First-principles data

Crystal  Case  Theory  Remark  Result
TaCl dissociation (TaCl* → Ta* + Cl*) on TaSi2(10-12), Si terminated, at an Si precoverage of 15.7 per nm²  surface cell area 1.53 nm²  r²SCAN+rVV10//rev-vdW-DF2  the same calculation in rev-vdW-DF2 missed its lab check on clean surfaces' barriers; the layer has a lower arrangement that the search missed; the surface itself rearranges; the layer rearranges into a higher form than its reference, and a lower one may exist; the layer is metastable; only an estimate, as no saddle converged  coverage-induced shift of the transition-state energy from its clean-surface value, both relative to the gas phase -1.31 eV
aqueous acid attack by H3O⁺ on cluster-modeled GaN (Ga(OH)2(H2O)-NH2) with hydrolytic Ga-N bond rupture  3 more waters included explicitly, 1 mol dm⁻³ etchant, proceeds by hydrolysis  B3LYP-D4/C-PCM  this method missed its lab check; the metal has fewer neighbors than in many solids, so may react far more easily than its film; the metal may hold too few waters; ωB97M-V's barriers on metals are below measured ones  Gibbs free energy increase at 25 °C between the two points that define the ωB97M-V barrier 60.5 kJ mol⁻¹